Simulation summary

| Crystal | System | Method | Remark | min. d(Hf–Ta), adsorbate Hf to surface Ta [angstrom] | min. d(Br–Ta), adsorbate Br to surface Ta [angstrom] | Largest change in bromine-hafnium bond length on adsorption [angstrom] |
|---|---|---|---|---|---|---|
| HfBr4 on Ta-ended bare θ-TaN(0001) | undissociated, 1.12 molecules/nm² | r2SCAN+rVV10 | partly dissociated, with a bond stretched by over 18%; the surface is metastable, as it has a lower form; at best metastable, as a reacted form is lower in r2SCAN+rVV10 | 2.81 | 2.70 | 0.640 |